| formula | system | method | remark | result |
|---|---|---|---|---|
| SiO₂(101) (α-cristobalite, 4.9 single silanols/nm²) | band of the C-H stretch of CH bonded to two C and Hf (8 modes per cell) at the reacting site after the step O-H* + Hf(MeCp)2Me(OMe) → O-Hf(MeCp)2(OMe)* + CH4, computational cell 1.6 nm² in area | GGA-PBEsol | not checked against measurements; the product may have lower forms | infrared intensity (per cell, field normal to the surface) 22 km/mol |
| Si(100)-(2×1), with one NH2 and one H on each dimer, and every NH2 on the same side of the row | band of the bend of SiH bonded to three Si (mixed with the Si-N stretch of NH2 bonded to Si; 7 modes per cell) at the reacting site after the step N-H* + HfCl4 → N-HfCl3* + HCl, 1.2 nm² cell | GGA-PBEsol | not checked against measurements; the product may have lower forms; less sure, as it couples to atoms that were held; rough, from few k-points | infrared intensity (per cell, summed over both in-plane directions) 1600 km/mol |